| crystal | space group | method | bare Drude plasma energy [eV] | minimum unscreened plasma energy over polarizations [eV] | lowest plasmon excitation energy [eV] | localized surface plasmon resonance quality factor −ε1/ε2 at 633 nm | αs (opaque sample) [%] | luminous transmittance of a 10 nm thick film [%] |
|---|---|---|---|---|---|---|---|---|
| Ir4CuAl5 | P4/mmm, tetragonal | r²SCAN | 4.00 | 3.95 | 22.94 | 0.15 | 45 | 28 |